DFT results

We ran optB88-vdW on rev-vdW-DF2 geometries on an ordered monolayer of the alkyne C6H10 (R-C≡CH → RCC* + ½ H2, R = butyl) on unmodified copper (111) (Γ = 3.64 molecules nm⁻², 1/cell) (remark: this kind of calculation missed its lab check; such changes were mostly too negative; noisy by about 0.05 eV) and found that its change in work function on coating is -1.72 eV.

We ran rev-vdW-DF2 on an ordered monolayer of the alcohol C12H26O (R-OH → RO* + H*, R = dodecyl, H* on a surface anion) on clean alpha-Al2O3 (0001) (Γ = 3.41 molecules nm⁻², 2/cell) (remark: this kind of calculation missed its lab check; such changes were mostly too negative) and found that its change in work function on coating (the step in the vacuum level, with no band bending) is 1.02 eV.